Simulation summary

## Sr2MgWO6 (Fm-3m), (110) surface, ending in 2 O over Sr2MgWO2, from the bulk band edges
DFT (r2SCAN) results
electron affinity: 3.0 eV